Calculated properties

r2SCAN+rVV10 predicts that Ce1 La2 Se6 Tl3 (#12) has an energy above the hull (EAH) of 0.0 meV/atom, an energy of cohesion of 4.63 eV per atom, a density ρ of 6.62 g/cm³ and a DFT+SOC formation energy of -1.584 eV per atom. r2SCAN+rVV10 gives I2 Sr2 Te1 (#164) an energy above the hull (EAH) of 9 meV/atom, an energy of cohesion of 3.83 eV per atom, a density ρ of 4.41 g/cm³ and a DFT+SOC formation energy of -1.959 eV per atom.